First-principles data

Calculations on a zero-bias junction of FE ZrO2(111) (Pca2_1) with N-terminated MoN(0001) on both sides (6 cation layers thick, NiAs-type MoN strained to match the film, abrupt interfaces, single domain, polarization referenced to cubic fluorite) with r2SCAN+rVV10 (remark: not checked against measurements; an electrode reconstructed; the film became distorted at an interface) yield an out-of-plane polarization in the film's middle as a share of the bulk's of 82 %.
Calculations on the short-circuited TaN(111)/wz-ZnO(0001)/TaN(111) heterostructure with each electrode terminated by its N plane (monodomain ferroelectric 8 cation layers thick, rocksalt-structured TaN strained to be commensurate with it, sharp interfaces) with r2SCAN+rVV10 (remark: not checked against measurements; an electrode reconstructed; carriers spilled into the film in r2SCAN+rVV10, so barriers and fields reflect a pinned band edge, not the interface) yield an out-of-plane polarization in the film's middle as a share of the bulk's of 102 %.
Calculations on a short-circuited Pt(001)/BaTiO3(001)/Pt(001) capacitor with a tetragonal P4mm film (17 cation planes with BaO outermost, ε_biaxial = -2%, Pt in the fcc structure strained to the film's in-plane cell, sharp-interface monodomain model) with r2SCAN+rVV10 (remark: not checked against measurements) yield an out-of-plane polarization in the film's middle as a share of the bulk's of 107 %.
Calculations on a short-circuited Ag(001)/PbTiO3(001)/Ag(001) capacitor with a tetragonal P4mm film (17 cation planes thick, ending in TiO2, fcc Ag strained to fit the film, abrupt single-domain model) with r2SCAN+rVV10 (remark: not checked against measurements; the electrode is strained by up to 5.0%; carriers spilled into the film in r2SCAN+rVV10, so barriers and fields reflect a pinned band edge, not the interface) yield an out-of-plane polarization in the film's middle as a share of the bulk's of 67 %.